Calculated properties

BaSr2Ag6 (P6/mmm) by r2SCAN meta-GGA => shear modulus 17.1 GPa, Young's modulus 45.0 GPa, Poisson ratio 0.31, density 6.40 g/cm³, hydrostatic bulk modulus 36.8 GPa, universal anisotropy index 0.37
MoPd5Zn4 (P4/mmm, no. 123) by r2SCAN meta-GGA => energy of formation -0.5 eV per atom
AuRb3S2 (R-3c, no. 167) by r2SCAN+rVV10 => mean Bader basin volume (Rb) 30.3 Å³, mean Bader basin volume (Au) 35.8 Å³, mean Bader basin volume (S) 38.5 Å³
GdZnGa (P63/mmc) by r2SCAN meta-GGA => interband ε2 (0.5 eV) 35, interband ε2 (0.75 eV) 27, interband ε2 (1 eV) 23, interband ε2 (1.25 eV) 25, interband ε2 (1.5 eV) 22, interband ε2 (2 eV) 15
CeCdSn2 (P4/mmm) by r2SCAN meta-GGA => interband ε2 (0.5 eV) 98, interband ε2 (0.75 eV) 67, interband ε2 (1 eV) 42, interband ε2 (1.25 eV) 28, interband ε2 (1.5 eV) 23, interband ε2 (2 eV) 20
AcC2LiO6 (C2/c, no. 15) by HSE06 hybrid DFT => calculated least direct gap 7.26 eV, calculated band gap with spin-orbit coupling 7.19 eV, calculated least direct gap with spin-orbit coupling 7.24 eV
C6H6Cl2CuN4 (P21, no. 4) by r2SCAN+rVV10 => mean Bader charge (Cu) 1.07 e, mean Bader charge (C) 0.65 e, mean Bader charge (N) -1.31 e, mean Bader charge (H) 0.26 e, mean Bader charge (Cl) -0.66 e
Mg14ZrAl (Amm2) by r2SCAN meta-GGA => elastic constant (C44) 9.8 GPa, elastic constant (C55) 22.5 GPa, elastic constant (C66) 16.8 GPa